Se₀.₆S₀.₃As₀.₁ glass was studied in r²SCAN+rVV10 (remark: a learned potential made the glass), where its density equals 3.61 g/cm³.

Zn₀.₇₆Sn₀.₂₄O₁.₂₄ glass was studied in r²SCAN+rVV10 (remark: a learned potential made the glass), where its density equals 5.996 g/cm³, its Young's modulus equals 105.557 GPa, its mean coordination of the cations equals 4.628, its mean bond length equals 2.013 Å and its formation energy equals -1.623 eV/atom.

Zr₀.₈₃Hf₀.₁₇Ox glass was studied in r²SCAN+rVV10 (remark: a learned potential made the glass), where its density equals 6.09 g/cm³.

Within r²SCAN+rVV10, amorphous Zn70Sn30 oxide (remark: a learned potential made the glass) is found to have a density of 6.05 g/cm³.

Si₀.₆₉Ge₀.₃₁O₂ glass was studied in r²SCAN+rVV10 (remark: a learned potential made the glass), where its density equals 2.70 g/cm³.

Within r²SCAN+rVV10, In₀.₃₉Sn₀.₃₉Ga₀.₂₂O₁.₇ glass (remark: a learned potential made the glass) is found to have a density of 6.47 g/cm³.

Zn₀.₅₇Mg₀.₂Ga₀.₁₄Al₀.₀₉O₁.₁₁₅ glass was studied in r²SCAN+rVV10 (remark: a learned potential made the glass), where its density equals 4.73 g/cm³.

Si₀.₆₄Ge₀.₃₆O₂ glass was studied in r²SCAN+rVV10 (remark: a learned potential made the glass), where its density equals 2.772 g/cm³, its Young's modulus equals 62.595 GPa, its mean coordination of the cations equals 4.005, its mean bond length equals 1.667 Å and its formation energy equals -2.515 eV/atom.